Computed values

* Mg-substituted Pbca Hf0.5Zr0.5O2 (antipolar orthorhombic), Mg/(all cations) = 6.25%, compensating O vacancy site fraction = 3.12%, film constrained in plane to the (001) net of the polar phase, biaxially strained by 0%, own lowest-energy orientation, alloy modeled by one Hf15Zr15Mg2O62 SQS: r2SCAN+rVV10 ECN of Mg 5.5, mean bond distance of Mg to its bonded neighbours 2.121 Å, ECN of Hf 6.7, mean bond distance of Hf to its bonded neighbours 2.130 Å, ECN of Zr 6.7, mean bond distance of Zr to its bonded neighbours 2.148 Å